DFT results

Calculations on a Cs atom occupying a Ba lattice site (next to 6 Ba, 3 Pt and 4 Si) in Ba2PtSi (space group Amm2) (substitution level 1/16) with r2SCAN yield an electronic density of states near the Fermi level (within about 0.4 eV) of 0.548 states/eV per atom.
With PBEsol, we obtain for Al3N2As (space group P63mc) an electronic density of states near the Fermi level (within about 0.4 eV) of 0.164 states/eV per atom.
With PBEsol, we obtain for a Mn atom occupying a Pd lattice site in NbPd2 (space group Immm) (Mn doping level: 25%) an electronic density of states near the Fermi level (within about 0.4 eV) of 0.784 states/eV per atom, a near-E_F spin polarization of -21.01 %, a net magnetic moment of the simulation cell (spin only) of 3.2 Bohr magnetons and a largest atomic spin magnetic moment of 3.271 Bohr magnetons.
With BLYP, we obtain for a La atom occupying a Ba lattice site in Ba2Ir3O9 (space group I23) (substitution level 1/4) an electronic density of states near the Fermi level (within about 0.4 eV) of 0.586 states/eV per atom.
With LDA, we obtain for orthorhombic copper germanium selenide (remark: doubtful: the average over energy may be far from the value at the Fermi level itself, and can even change the other way) an electronic density of states near the Fermi level (within about 0.4 eV) of 0.206 states/eV per atom.
Calculations on a Hf atom occupying a La lattice site (site 4 of 4) in La4Au3Ag (space group Pm) (substitution level 1/16) with HISS yield an electronic density of states near the Fermi level (within about 0.4 eV) of 0.656 states/eV per atom.
With PBEsol, we obtain for a neutral Cr antisite on the Mo site in Mo2CrPtN (space group P4/mmm) (30-site supercell) an electronic density of states near the Fermi level (within about 0.4 eV) of 0.989 states/eV per atom, a near-E_F spin polarization of 0.33 %, a net magnetic moment of the simulation cell (spin only) of 3.918 Bohr magnetons and a largest atomic spin magnetic moment of 1.324 Bohr magnetons.
With MS0, we obtain for an As atom occupying a Si lattice site (next to 6 Si) in GeSi7 (space group R-3m) (substitution level 1/28) an electronic density of states near the Fermi level (within about 0.4 eV) of 0.431 states/eV per atom.
Calculations on a Sn atom occupying a Mg lattice site in MgNi2AuN (space group P4/mmm) (substitution level 1/6) with r2SCAN yield an electronic density of states near the Fermi level (within about 0.4 eV) of 0.640 states/eV per atom.
Calculations on a Sr atom occupying a U lattice site in UIr2Si2 (space group I4/mmm) (substitution level 1/6) with LDA yield an electronic density of states near the Fermi level (within about 0.4 eV) of 1.370 states/eV per atom, a near-E_F spin polarization of 11.02 %, a net magnetic moment of the simulation cell (spin only) of 2.213 Bohr magnetons and a largest atomic spin magnetic moment of 1.613 Bohr magnetons.
Calculations on a neutral Ta vacancy (17-fold site) in Ta5Si3N (space group P63/mcm) (36-site supercell) with GAM yield an electronic density of states near the Fermi level (within about 0.4 eV) of 0.413 states/eV per atom.
With r²SCAN+SOC, we obtain for a Zn atom occupying a Sn lattice site in Sc4Au3Sn (space group R-3m) (substitution level 1/4) an electronic density of states near the Fermi level (within about 0.4 eV) of 0.695 states/eV per atom.
With HSE06, we obtain for a Fe atom occupying a Nb lattice site in NbCo2 (space group Fd-3m) (substitution level 1/8) (remark: doubtful: the cells may be in different spin or electronic states, so their differences needn't come from the stated change) an electronic density of states near the Fermi level (within about 0.4 eV) of 0.472 states/eV per atom and a net magnetic moment of the simulation cell (spin only) of 35.37 Bohr magnetons.
With PBEsol, we obtain for AgCu6 (space group I4/mmm) an electronic density of states near the Fermi level (within about 0.4 eV) of 0.290 states/eV per atom.
Calculations on N substituting for P (next to 3 Nb and 3 Ta) in TaNbMoP3 (space group P3m1) (1 in 12) with LAK yield an electronic density of states near the Fermi level (within about 0.4 eV) of 0.338 states/eV per atom.
Calculations on Ca4Cu (space group Pm-3m) with optB88-vdW (remark: doubtful) yield an electronic density of states near the Fermi level (within about 0.4 eV) of 1.006 states/eV per atom.
Calculations on a neutral Pd antisite on the Cu site in LaPd8Cu4 (space group C2/m) (26-site supercell) with rev-vdW-DF2 yield an electronic density of states near the Fermi level (within about 0.4 eV) of 0.864 states/eV per atom.
Calculations on Zr substituting for Ca in CaCu4In (space group F-43m) (1 in 4) with HSE06 yield an electronic density of states near the Fermi level (within about 0.4 eV) of 0.280 states/eV per atom.
With PBEsol, we obtain for a La atom occupying a Sr lattice site in Sr2PdCuAs2 (space group P-6m2) (substitution level 1/8) (remark: doubtful) an electronic density of states near the Fermi level (within about 0.4 eV) of 0.215 states/eV per atom.
With HSE12, we obtain for a neutral P antisite on the Au site in Ba3Au2Zn2P4 (space group P-3m1) (33-site supercell) an electronic density of states near the Fermi level (within about 0.4 eV) of 0.086 states/eV per atom.
Calculations on Co3Ni3Cu4 (space group P3m1) with r2SCAN yield an electronic density of states near the Fermi level (within about 0.4 eV) of 0.709 states/eV per atom and a largest atomic spin magnetic moment of 1.980 Bohr magnetons.
With r²SCAN-L, we obtain for Ba2Ag6In (space group P-3m1) an electronic density of states near the Fermi level (within about 0.4 eV) of 0.427 states/eV per atom.
With r²SCAN+D3(BJ), we obtain for a Cl atom occupying a S lattice site in TaSnSSe3 (space group P3m1) (substitution level 1/4) (remark: doubtful: the average over energy may be far from the value at the Fermi level itself, and can even change the other way) an electronic density of states near the Fermi level (within about 0.4 eV) of 0.279 states/eV per atom.
With r²SCAN+SOC, we obtain for a K atom occupying a Ba lattice site in BaMg2AuAg (space group I4mm) (substitution level 1/5) an electronic density of states near the Fermi level (within about 0.4 eV) of 0.475 states/eV per atom.